{"compound": "Nb on Ir's site in amorphous Ir45Ta55", "system": "mean over sites", "method": "DFT (r2SCAN)", "remark": "a learned potential made the glass", "net atomic charge of Nb from Bader analysis [e]": 0.83, "QTAIM atomic volume of Nb [Å³]": 13.9, "magnetic moment on Nb [Bohr magnetons]": 0, "distance from Nb to its nearest neighbor [angstrom]": 2.59}
{"compound": "monoclinic zirconia", "space_group": "P2₁/c", "system": "complex of substitutional germanium on the zirconium site and substitutional niobium on the zirconium site, charge +1, atom: Nb with 7 O at 1.92 to 2.32 Å, part of the defect", "method": "DFT (r2SCAN)", "net Bader charge on Nb in the ground state [e]": 2.83}
{"compound": "nickel monosilicide", "space_group": "Pnma", "system": "diffusion of interstitial niobium, cell setting with b < a < c", "method": "DFT (r2SCAN)", "Bader atomic charge of niobium in the transition-state configuration [e]": 1.04, "magnetic moment of Nb at the transition state [Bohr magnetons]": 0, "relaxation volume at the saddle point [Å³]": 25.7, "minimum Nb-Si distance at the transition state [angstrom]": 2.42, "minimum Nb-Ni distance at the transition state [angstrom]": 2.56}
{"compound": "cobalt disilicide", "space_group": "Fm-3m", "system": "(111) cleavage through a layer of substitutional Nb on Co sites, fluorite prototype, 2.05 Nb/nm² or 1 per 4 primitive cells in the plane, uncharged cell, cleavage between planes with d = 1.53 Å, Si outermost on both fracture surfaces, Nb on the surface once the cleaved slab is relaxed", "method": "DFT (r2SCAN)", "q_Bader(Nb) [e]": 0.90, "d_min(Nb-Si) [angstrom]": 2.566, "signed perpendicular distance Δz of Nb above the outermost atom of the host [angstrom]": -0.40}